Task: estimate the binary-encounter-Bethe (BEB) theory on Hartree-Fock orbitals with an ωB97M-V threshold result for gaseous PtS2 (name: platinum disulfide) (remark: not checked against measurements; its ionization threshold is unsure; Hartree-Fock's electronic state may differ from DFT's; spin-contaminated).
Answer: kiz (Maxwellian, Te = 2 eV) 3.6e-16 m³/s, kiz (Maxwellian, Te = 3 eV) 2.9e-15 m³/s, kiz (Maxwellian, Te = 5 eV) 1.8e-14 m³/s and kiz (Maxwellian, Te = 10 eV) 9e-14 m³/s

Q: What does harmonic transition-state theory on r2SCAN+rVV10//rev-vdW-DF2 give for the reaction Rh(acac)3* + O* → Rh(CH3C(O)CHC(CH2)O)(acac)2* + OH* on Rh(111) precovered with 5.1 O per nm² (1.57 nm² cell, acac: acetylacetonate) (remark: the same calculation in rev-vdW-DF2 missed its lab check on clean surfaces' barriers; the slab's lower magnetic state isn't used; may be too fast, as any rise to the separated fragments isn't counted)?
A: The log10 of the forward reaction rate per site in s⁻¹ at unit coverages and 200 °C is 0.2, the log10 of the forward reaction rate per site in s⁻¹ at unit coverages and 300 °C is 2.6 and the log10 of the forward reaction rate per site in s⁻¹ at unit coverages and 400 °C is 4.2.